Calculated properties

Crystal; Space group; Case; Functional; N(E) within ~0.4 eV of EF [states/eV per atom]
Si4CGe3; P3m1; -; LDA; 0.115
Au6Cu3Ga2; P-1; neutral vacant Au site (Vac_Au) (next to 6 Au, 4 Cu and 2 Ga), 33-atom cell; r2SCAN; 0.283